Simulation summary

At the LDA level, a sheet of Ni2Ga2S4BrCl3 shows a density of electronic states g(E) within roughly 0.4 eV on either side of the Fermi level of 0.405 states/eV per atom and a largest on-site spin moment of 0.000 μ_B. According to PBE, O substituting for B in AlB2-type ZrB2 in P6/mmm (1 in 16) has a density of electronic states g(E) within roughly 0.4 eV on either side of the Fermi level of 0.174 states/eV per atom. According to r2SCAN, a neutral O monovacancy (V<sub>O</sub>) (next to 1 Fe and 1 Nb) in BFN in P4/mmm, no. 123 (30-atom cell) (remark: not the ground state) has a density of electronic states g(E) within roughly 0.4 eV on either side of the Fermi level of 0.165 states/eV per atom, a degree of spin polarisation around E<sub>F</sub> of -50.47 %, a total spin magnetic moment of the cell of 12.5 μ_B and a largest on-site spin moment of 3.660 μ_B. According to LAK, a neutral H interstitial in AlB2-type HfB2 in P6/mmm (under +1.6% of biaxial strain in the (0001) plane, 24-atom cell) has a density of electronic states g(E) within roughly 0.4 eV on either side of the Fermi level of 0.126 states/eV per atom. At the PBEsol level, PdPt<sub>3</sub>Ge<sub>4</sub> in Pm, no. 6 shows a density of electronic states g(E) within roughly 0.4 eV on either side of the Fermi level of 0.271 states/eV per atom and an energy relative to the composition-weighted average of PtGe and PdGe in their Pnma forms of -7.543 meV/atom. According to RPBE, Hf<sub>2</sub>Ga in I4/mcm, no. 140 has a density of electronic states g(E) within roughly 0.4 eV on either side of the Fermi level of 0.923 states/eV per atom. According to PBEsol, a neutral Ca monovacancy (V<sub>Ca</sub>) in Na<sub>4</sub>CaCS in P-6m2, no. 187 (28-atom cell) (remark: doubtful) has a density of electronic states g(E) within roughly 0.4 eV on either side of the Fermi level of 0.314 states/eV per atom. At the PBE level, Ti at the Nb position (Ti<sub>Nb</sub>) in NbNiSi in F-43m, no. 216 (1 in 8) (remark: doubtful) shows a density of electronic states g(E) within roughly 0.4 eV on either side of the Fermi level of 0.738 states/eV per atom. According to LDA, Ag at the Mg position (Ag<sub>Mg</sub>) in MgSc<sub>4</sub>CdAl<sub>2</sub> in R-3m, no. 166 (1 in 4) has a density of electronic states g(E) within roughly 0.4 eV on either side of the Fermi level of 0.731 states/eV per atom. At the PBEsol level, TaWMoN<sub>3</sub> in P3m1, no. 156 shows a density of electronic states g(E) within roughly 0.4 eV on either side of the Fermi level of 0.484 states/eV per atom. According to PBEsol, a neutral In monovacancy (V<sub>In</sub>) in AuCu3-type YIn<sub>3</sub> in Pm-3m, no. 221 (32-atom cell) has a density of electronic states g(E) within roughly 0.4 eV on either side of the Fermi level of 0.428 states/eV per atom. At the PBE+D3(BJ) level, Nb<sub>2</sub>SnWS<sub>4</sub>Se<sub>4</sub> in Pmm2, no. 25 shows a density of electronic states g(E) within roughly 0.4 eV on either side of the Fermi level of 0.452 states/eV per atom.